Simulation summary

Compound  Theory  Remark  Thermochemical threshold energy at 0 K [eV]
reaction RhOF2(g) + e⁻ → RhF2⁺(g) + O(g) + 2e⁻  B2GP-PLYP-D3(BJ)//ωB97X-D3(BJ)  not checked against measurements  14.23
dissociative attachment process e + TiBr4 → Br + TiBr3⁻ in the gas phase  r2SCAN-D4//ωB97X-D3(BJ)  not checked against measurements  1.49